Computed values

C9Fe3O9Te2 in P-1, #2, at 1.5 GPa by rVV10 (remark: doubtful) -> hole effective mass (harmonic mean over directions) 5.203 m0
Sc2FeZn4Ge2 in I4/mmm by GAM -> volume 17.8 Å3/atom
Mn5Ta in P-62m, #189 by HSE06 hybrid DFT -> D(E) averaged from about 0.2 eV below to about 0.2 eV above E_F 0.272 states/eV per atom, spin polarisation of the electronic states near the Fermi level 46.55 %, maximum spin magnetic moment on a single atom 3.998 μ_B
Ag3Sn in P63/mmc, #194, +1.6% biaxial strain in the (10-10) plane, other dimensions held by DFT (PBEsol) -> calculated electronic band gap 0.00 eV [experiment: unstrained Ag3Sn (Pmmn): band gap = 0 eV (a metal, no gap)]
C8H8N2Se2 in C2/c, at 3 GPa by r²SCAN+D3(BJ) -> volume 9.7 Å3/atom
In6GaSb7 in R3, #146 by DFT (PBEsol) (remark: without LO-TO splitting) -> ω_max(Γ) 197 cm-1
CaCoGe in Pnma, #62, at 6 GPa by HISS -> polycrystalline transverse sound velocity 3.085 km/s, Debye temperature (elastic) 407.1 K
V5MoSi2 in P-4m2, #115 by r2SCAN meta-GGA (remark: doubtful: it includes the strain energy of another functional's geometry) -> formation enthalpy -0.51 eV atom⁻¹
NbGe2 in I4/mmm, #139, +1.5% biaxial strain in the (001) plane, other dimensions held by r²SCAN+D3(BJ)-ATM+SOC -> D(E) averaged from about 0.2 eV below to about 0.2 eV above E_F 0.304 states/eV per atom, mean Fermi speed 7.238 10⁵ m/s, elastic strain energy 8.122 meV per atom, average in-plane stress (tensile positive) 5.224 GPa
Fr2NiH4 in I4/mmm, #139 by r2SCAN meta-GGA -> G_VRH 5.09 GPa, E_VRH 13.53 GPa, C11 16.18 GPa, C12 10.67 GPa, C13 9.87 GPa
Fe4PdAl2 in R-3m, #166, at 2 GPa by DFT (PBEsol) -> lattice parameter a 4.025 Å, cell length c 17.95 Å, density 7.591 g/cm³, ⟨d_NN⟩ 2.425 Å, mean distance between the palladium site and the 8 closest atoms 2.530 Å
NiGaSe2 in Pmn21, #31 by PBEsol+DMFT -> calculated electronic band gap 0.00 eV
Be3N2 in P63/mmc, +3% biaxial strain in the (0001) plane by HSE06 hybrid DFT -> CBM effective mass 0.34 m0
RbZnP in P-6m2, #187 by DFT-LDA -> hole effective mass (harmonic mean over directions) 0.241 m0, G_VRH 29.54 GPa, E_VRH 72.61 GPa, C11 122.9 GPa, C12 37.61 GPa
TiCoNi2 in P4/mmm, -1% biaxial strain in the (001) plane by SevenNet-l3i5 (machine-learned potential) -> elastic strain energy 1.987 meV per atom, average in-plane stress (tensile positive) -2.795 GPa
CoAgInBi in Pmn21, #31, -2.25% uniaxial strain along [100] by DFT (PBEsol) -> calculated electronic band gap 0.00 eV